1. CuAl₃ (Pm-3m): WC density of states within about 0.2 eV of the Fermi energy 0.366 states/eV per atom, Fermi-surface average of v_F 12.18 10⁵ m/s
2. Au5Ni4 (C2/m): r²SCAN density of states within about 0.2 eV of the Fermi energy 0.872 states/eV per atom, maximum local spin moment 0.526 μ_B
3. YFeIrSi₂ (I-4m2), +1% equibiaxial strain in (001): GGA-PBEsol density of states within about 0.2 eV of the Fermi energy 0.436 states/eV per atom, strain energy 3.087 meV/atom, mean biaxial stress (tension positive) 3.256 GPa
4. Ni₂In (Cmcm), under uniaxial strain of +1.5% in the [100] direction: r2SCAN-L density of states within about 0.2 eV of the Fermi energy 0.715 states/eV per atom
5. MgV₂B₆ (P6/mmm): AM05 density of states within about 0.2 eV of the Fermi energy 0.255 states/eV per atom
6. ZrSeTe (P3m1), +2.4% equibiaxial strain in (0001): LDA density of states within about 0.2 eV of the Fermi energy 0.206 states/eV per atom
7. HfTa₃C₃Si (R3m): HSE06 density of states within about 0.2 eV of the Fermi energy 0.402 states/eV per atom
8. Pd₄NiCuSn₂ (Pmmm): HISS density of states within about 0.2 eV of the Fermi energy 0.293 states/eV per atom, Voigt–Reuss–Hill shear modulus 53.13 GPa, E_Hill 143.3 GPa, ν_VRH 0.349, longitudinal sound velocity v_l (polycrystalline) 4.591 km/s, transverse acoustic velocity v_T in polycrystalline form 2.213 km/s
9. Sn₂Si₄GeC (Pm), under +1.12% shear between [001] and [010]: HSE06 density of states within about 0.2 eV of the Fermi energy 0.035 states/eV per atom
10. HfCuGa2 (Cmcm): GGA-PBEsol density of states within about 0.2 eV of the Fermi energy 0.472 states/eV per atom
11. CrCu₃ (Pm-3m): LAK (remark: not the ground state) density of states within about 0.2 eV of the Fermi energy 0.389 states/eV per atom, Fermi-surface average of v_F 5.936 10⁵ m/s, spin polarisation near the Fermi level -18.26 %, maximum local spin moment 3.768 μ_B
12. La4Pt3Au (Pmm2): BEEF-vdW density of states within about 0.2 eV of the Fermi energy 0.835 states/eV per atom
13. W₃N (P6₃22), under an applied pressure of 12 GPa: vdW-DF3-opt2 density of states within about 0.2 eV of the Fermi energy 0.530 states/eV per atom
14. UFe₂Si₂ (I4/mmm), +0.75% equibiaxial strain in (001): GGA-PBEsol density of states within about 0.2 eV of the Fermi energy 0.798 states/eV per atom, spin polarisation near the Fermi level -6.07 %, maximum local spin moment 0.503 μ_B, strain energy 1.956 meV/atom, mean biaxial stress (tension positive) 2.963 GPa
15. Cr₂Zn₂CoNi (Amm2): LDA density of states within about 0.2 eV of the Fermi energy 0.513 states/eV per atom
16. HfPdSb (P-62m): r²SCAN density of states within about 0.2 eV of the Fermi energy 0.741 states/eV per atom